Computed values

Calculations on the reaction SiHF3* → SiF3* + H* on Ru/Si-terminated CsCl-type RuSi(110) with RPBE//rev-vdW-DF2 (remark: not checked against measurements; a pose with a barely broken bond is lower) yield a ΔE of reaction with adsorbates at infinite separation of -0.64 eV.
With rev-vdW-DF2//r2SCAN+rVV10, we obtain for the reaction OMe* → O* + CH3* (ligand's decomposition on a metal; following MeOH → OMe* + H) on bare Mo(110) facet (periodic surface cell, 1.12 nm²) (remark: a structure isn't fully relaxed) a barrier height of 1.18 eV and an Ea,rev of 2.59 eV.